{"compound": "trigonal ordered CdS0.5Se0.5", "space_group": "P3m1", "system": "pressure: 2 GPa", "method": "Stillinger-Weber (force field)", "frequency of the lowest Γ-point optical mode (negative values denote imaginary frequencies) [1/cm]": 86.12}
{"compound": "TiNbW2Co8", "space_group": "P3m1", "system": "+1.5% biaxial strain in the (11-20) plane", "method": "GGA-PBEsol", "out-of-plane strain ε_⊥ for the (11-20) orientation [%]": -1.080}
{"compound": "orthorhombic ordered Tl3Si0.5Ge0.5F7", "space_group": "Cmmm", "system": "pressure: 3 GPa", "method": "r²SCAN", "distance from silicon to the furthest atom in its first coordination sphere [angstrom]": 1.694, "change in cell volume [%]": -6.425}
{"compound": "monoclinic Al2ScN3", "space_group": "Cm", "system": "+2.4% [100] uniaxial strain", "method": "HSEsol", "calculated smallest direct gap [eV]": 4.771}
{"compound": "monoclinic Sc2YN3", "space_group": "C2/m", "system": "-1.5% [010] uniaxial strain", "method": "DFT-LDA", "average volume per atom [Å³ per atom]": 12}
{"compound": "orthorhombic NbTiO4", "space_group": "Pca2_1", "system": "ε_biax = -2.4% in the (100) plane", "method": "MACE-MPA-0 (machine-learned potential)", "average volume per atom [Å³ per atom]": 12}
{"compound": "tetragonal TaTiO4", "space_group": "I4_1md", "method": "GGA-PBE", "crystallographic density D_x [g/cm3]": 7.042, "average nearest-neighbor distance [angstrom]": 2.002, "a-axis length [angstrom]": 6.746, "unit-cell edge length c [angstrom]": 6.070, "shortest interatomic distance involving Ti [angstrom]": 2.026}
{"compound": "tetragonal strontium metaniobate", "space_group": "P4/mmm", "method": "MACE-MPA-0 (machine-learned potential)", "frequency of the lowest Γ-point optical mode (negative values denote imaginary frequencies) [1/cm]": -142.4}